lead copper oxide (PbCu2O2) in C2/c | AMSET without the carriers' screening of phonons (r²SCAN's bands fitted to HSE06's, with spin-orbit coupling) | Fröhlich scattering fraction for electrons in the impurity-free crystal at 600 K 99 % | n-type power factor anisotropy at 600 K (AMSET, best-axis peak over worst-axis value at the same doping) 2.2 | maximum n-type power factor along the best axis at 600 K (AMSET) 5.3 μW/(cm K²) | electrical conductivity at an electron concentration of 10¹⁹ cm⁻³ and 600 K (AMSET) 29 S/cm | μn from AMSET at 600 K and 10¹⁹ electrons/cm³ 18 cm²/Vs
TbCu2In in Fm-3m | DFT (PBEsol) | density 9.52 g/cm³ | decomposition energy (negative if stable) 27 meV atom⁻¹ | density of states at the Fermi level 0.34 per eV per atom